| formula | space group | case | functional | remark | result |
|---|---|---|---|---|---|
| rhombohedral zinc indium gallium oxide (ZnInGaO4) | R3m | zinc vacancies, ordered structure, charge state -2, phonon-carrier scattering neglected, directionally averaged | r2SCAN + T-matrix and Boltzmann transport | this method missed its lab check on dopants that give free carriers; the defect's scattering is probably a little low; the real, disordered material conducts heat much less well; a lower structure may have been missed; this charge state may not be the stable one | threshold defect concentration (lowering the lattice thermal conductivity at 300 K by 10%) 2.6e+19 cm⁻³; threshold defect concentration (lowering the lattice thermal conductivity at 300 K by 50%) 4.7e+20 cm⁻³ |
| wurtzite BeO | P63mc | Ga on Be's site, charge +1, no free-carrier scattering, averaged over directions | HSE06 (partly with r2SCAN force constants) + T-matrix and Boltzmann transport | the same calculation in r2SCAN missed its lab check on dopants that give free carriers; the defect's scattering is probably a little low | threshold defect concentration (lowering the lattice thermal conductivity at 300 K by 10%) 7e+18 cm⁻³; threshold defect concentration (lowering the lattice thermal conductivity at 300 K by 50%) 9e+19 cm⁻³ |
| sapphire (Al2O3) | - | In incorporated on the Al sublattice (In(Al)), direction-averaged value for charge-neutral defects | PBEsol (partly with r2SCAN force constants) + T-matrix and Boltzmann transport | the same calculation in r2SCAN missed its lab check | threshold defect concentration (lowering the lattice thermal conductivity at 300 K by 10%) 2.4e+19 cm⁻³; threshold defect concentration (lowering the lattice thermal conductivity at 300 K by 50%) 4.6e+20 cm⁻³ |
| zinc-blende BP | - | O incorporated on the P sublattice (O(P)), zero net charge, N↑ − N↓ = 1 | HSE06 (partly with r2SCAN force constants) + T-matrix and Boltzmann transport | the same calculation in r2SCAN missed its lab check; leaves out scattering by the defect's spin or reorientation; from a small supercell, whose images affect the defect strongly | threshold defect concentration (lowering the lattice thermal conductivity at 300 K by 10%) 6.9e+18 cm⁻³; threshold defect concentration (lowering the lattice thermal conductivity at 300 K by 50%) 9.3e+19 cm⁻³ |
| 4H-SiC | - | Zn incorporated on the Si sublattice (Zn(Si)), 4H phase, defect on the Si h site, charge state -2, without free-carrier scattering, orientationally averaged | r2SCAN + T-matrix and Boltzmann transport | this method missed its lab check on dopants that give free carriers; the defect's scattering is probably a little low | threshold defect concentration (lowering the lattice thermal conductivity at 300 K by 10%) 3.3e+18 cm⁻³; threshold defect concentration (lowering the lattice thermal conductivity at 300 K by 50%) 8.4e+19 cm⁻³ |
| zinc-blende GaP | F-43m | Zn on Ga's site, charge -1, no free-carrier scattering | r2SCAN + T-matrix and Boltzmann transport | this method missed its lab check on dopants that give free carriers; the defect's scattering is probably a little low | threshold defect concentration (lowering the lattice thermal conductivity at 300 K by 10%) 9.1e+19 cm⁻³ |
| zinc-blende InAs | F-43m | Li on In's site, charge -2, no free-carrier scattering | r2SCAN + T-matrix and Boltzmann transport | this method missed its lab check on dopants that give free carriers; the defect's scattering is probably a little low; the change in the bonds probably reaches beyond the atoms calculated; the host's gap nearly or wholly closes in this functional | threshold defect concentration (lowering the lattice thermal conductivity at 300 K by 10%) 7.7e+18 cm⁻³; threshold defect concentration (lowering the lattice thermal conductivity at 300 K by 50%) 1.1e+20 cm⁻³ |
| diamond (C) | - | Zn at an interstitial site (Zn(i)), q = -1, 1 unpaired spin, without phonon-carrier scattering | PBEsol (partly with r2SCAN force constants) + T-matrix and Boltzmann transport | the same calculation in r2SCAN missed its lab check on dopants that give free carriers; leaves out scattering by the defect's spin or reorientation; from a small supercell, whose images affect the defect strongly | threshold defect concentration (lowering the lattice thermal conductivity at 300 K by 10%) 1e+18 cm⁻³; threshold defect concentration (lowering the lattice thermal conductivity at 300 K by 50%) 1.5e+19 cm⁻³ |
| BN | F-43m | interstitial Ni, neutral | PBEsol (partly with r2SCAN force constants) + T-matrix and Boltzmann transport | the same calculation in r2SCAN missed its lab check; rough, as a distortion around the defect is nearly unstable | threshold defect concentration (lowering the lattice thermal conductivity at 300 K by 10%) 1.8e+18 cm⁻³; threshold defect concentration (lowering the lattice thermal conductivity at 300 K by 50%) 2.4e+19 cm⁻³ |
| zinc-blende GeSi | F-43m | Ru incorporated on the Ge sublattice (Ru(Ge)), ordered approximant, zero net defect charge | PBEsol (partly with r2SCAN force constants) + T-matrix and Boltzmann transport | the same calculation in r2SCAN missed its lab check; from a small supercell, whose images affect the defect strongly; the real, disordered material conducts heat much less well | threshold defect concentration (lowering the lattice thermal conductivity at 300 K by 10%) 1.3e+19 cm⁻³; threshold defect concentration (lowering the lattice thermal conductivity at 300 K by 50%) 2.1e+20 cm⁻³ |
| bixbyite In2O3 | Ia-3 | interstitial Al, charge +3, no free-carrier scattering | r2SCAN + T-matrix and Boltzmann transport | this method missed its lab check on dopants that give free carriers; the defect's scattering is probably a little low | threshold defect concentration (lowering the lattice thermal conductivity at 300 K by 10%) 1.5e+19 cm⁻³; threshold defect concentration (lowering the lattice thermal conductivity at 300 K by 50%) 2.7e+20 cm⁻³ |
| wurtzite AlN | P63mc | B on Al's site, neutral, averaged over directions | r2SCAN + T-matrix and Boltzmann transport | this method missed its lab check | threshold defect concentration (lowering the lattice thermal conductivity at 300 K by 10%) 2.9e+19 cm⁻³; threshold defect concentration (lowering the lattice thermal conductivity at 300 K by 50%) 4.9e+20 cm⁻³ |
| Si-I | - | K at an interstitial site (K(i)), defects of charge +1, ignoring scattering from mobile carriers | r2SCAN + T-matrix and Boltzmann transport | this method missed its lab check on dopants that give free carriers | threshold defect concentration (lowering the lattice thermal conductivity at 300 K by 10%) 7.5e+18 cm⁻³; threshold defect concentration (lowering the lattice thermal conductivity at 300 K by 50%) 1.2e+20 cm⁻³ |
| cubic magnesium oxide (MgO) | Fm-3m | P incorporated on the O sublattice (P(O)), defects of charge -1, ignoring scattering from mobile carriers | HSE06 (partly with r2SCAN force constants) + T-matrix and Boltzmann transport | the same calculation in r2SCAN missed its lab check on dopants that give free carriers; the defect's scattering is probably a little low | threshold defect concentration (lowering the lattice thermal conductivity at 300 K by 10%) 2.1e+19 cm⁻³; threshold defect concentration (lowering the lattice thermal conductivity at 300 K by 50%) 3.9e+20 cm⁻³ |
| zinc-blende AlP | F-43m | F incorporated on the P sublattice (F(P)), +2 charge state, F displaced from the lattice site on relaxation, without phonon–carrier scattering | r2SCAN + T-matrix and Boltzmann transport | this method missed its lab check on dopants that give free carriers; the defect's scattering is probably a little low | threshold defect concentration (lowering the lattice thermal conductivity at 300 K by 10%) 4.2e+18 cm⁻³; threshold defect concentration (lowering the lattice thermal conductivity at 300 K by 50%) 5.3e+19 cm⁻³ |
| zinc-blende AlAs | - | P incorporated on the Al sublattice (P(Al)), defects of charge +2, ignoring scattering from mobile carriers | r2SCAN + T-matrix and Boltzmann transport | this method missed its lab check on dopants that give free carriers; the defect's scattering is probably a little low | threshold defect concentration (lowering the lattice thermal conductivity at 300 K by 10%) 1.1e+19 cm⁻³; threshold defect concentration (lowering the lattice thermal conductivity at 300 K by 50%) 1.7e+20 cm⁻³ |
| α-Ga2O3 | R-3c | P incorporated on the O sublattice (P(O)), q = -1, without phonon-carrier scattering, orientational average | r2SCAN + T-matrix and Boltzmann transport | this method missed its lab check on dopants that give free carriers; the defect's scattering is probably a little low | threshold defect concentration (lowering the lattice thermal conductivity at 300 K by 10%) 3.2e+19 cm⁻³; threshold defect concentration (lowering the lattice thermal conductivity at 300 K by 50%) 5.9e+20 cm⁻³ |
| zinc-blende InP | F-43m | Bi on P's site, neutral | PBEsol (partly with r2SCAN force constants) + T-matrix and Boltzmann transport | the same calculation in r2SCAN missed its lab check | threshold defect concentration (lowering the lattice thermal conductivity at 300 K by 10%) 1.3e+18 cm⁻³; threshold defect concentration (lowering the lattice thermal conductivity at 300 K by 50%) 3.8e+19 cm⁻³ |
| diamond-cubic Ge | Fd-3m | substitutional Re (Re(Ge)), defects of charge -1, ignoring scattering from mobile carriers | PBEsol (partly with r2SCAN force constants) + T-matrix and Boltzmann transport | the same calculation in r2SCAN missed its lab check on dopants that give free carriers; the host's gap nearly or wholly closes in this functional | threshold defect concentration (lowering the lattice thermal conductivity at 300 K by 10%) 1e+19 cm⁻³; threshold defect concentration (lowering the lattice thermal conductivity at 300 K by 50%) 2.2e+20 cm⁻³ |
| cubic GaAs | - | vanadium incorporated on the Ga sublattice, charge state 0, 2 unpaired spins | HSE06 (partly with r2SCAN force constants) + T-matrix and Boltzmann transport | the same calculation in r2SCAN missed its lab check; leaves out scattering by the defect's spin or reorientation; from a small supercell, whose images affect the defect strongly | threshold defect concentration (lowering the lattice thermal conductivity at 300 K by 10%) 3.5e+19 cm⁻³; threshold defect concentration (lowering the lattice thermal conductivity at 300 K by 50%) 5.1e+20 cm⁻³ |
| wurtzite ZnO | P63mc | Ca on Zn's site, neutral, averaged over directions | PBEsol (partly with r2SCAN force constants) + T-matrix and Boltzmann transport | the same calculation in r2SCAN missed its lab check | threshold defect concentration (lowering the lattice thermal conductivity at 300 K by 10%) 4.2e+19 cm⁻³; threshold defect concentration (lowering the lattice thermal conductivity at 300 K by 50%) 7.1e+20 cm⁻³ |
| beta-Si3N4 | P63/m | interstitial Li, charge +1, no free-carrier scattering, averaged over directions | r2SCAN + T-matrix and Boltzmann transport | this method missed its lab check on dopants that give free carriers; the defect's scattering is probably a little low; this method makes the pure crystal's conductivity far too high; a defect's relative effect may be much too large; rough, as an atom is too loosely held to be harmonic | threshold defect concentration (lowering the lattice thermal conductivity at 300 K by 10%) 5e+19 cm⁻³ |
| cubic GaSb | - | C incorporated on the Ga sublattice (C(Ga)), defects of charge +1, ignoring scattering from mobile carriers | HSE06 (partly with r2SCAN force constants) + T-matrix and Boltzmann transport | the same calculation in r2SCAN missed its lab check on dopants that give free carriers; the defect's scattering is probably a little low | threshold defect concentration (lowering the lattice thermal conductivity at 300 K by 10%) 2e+19 cm⁻³; threshold defect concentration (lowering the lattice thermal conductivity at 300 K by 50%) 3.3e+20 cm⁻³ |
| AlSb | F-43m | Sn on Sb's site, charge -1, no free-carrier scattering | HSE06 (partly with r2SCAN force constants) + T-matrix and Boltzmann transport | the same calculation in r2SCAN missed its lab check on dopants that give free carriers; the defect's scattering is probably a little low; the change in the bonds probably reaches beyond the atoms calculated | threshold defect concentration (lowering the lattice thermal conductivity at 300 K by 10%) 4.3e+19 cm⁻³; threshold defect concentration (lowering the lattice thermal conductivity at 300 K by 50%) 8.8e+20 cm⁻³ |
| monoclinic HfO2 | P21/c | La on Hf's site, charge -1, no free-carrier scattering, averaged over directions | r2SCAN + T-matrix and Boltzmann transport | this method missed its lab check on dopants that give free carriers; the defect's scattering is probably a little low; the host's anharmonic force constants fit less well than usual | threshold defect concentration (lowering the lattice thermal conductivity at 300 K by 10%) 5.1e+19 cm⁻³; threshold defect concentration (lowering the lattice thermal conductivity at 300 K by 50%) 7.8e+20 cm⁻³ |